crystal  symmetry  method  remark  ΔE_mix vs. R-3m TiNb2Mo4Al and R-3m TiNb2Mo4Ag [meV atom⁻¹]
Ti2Nb4Mo8AlAg  C2/m  MS-B86bl  doubtful: it includes the strain energy of another functional's geometry  -4.462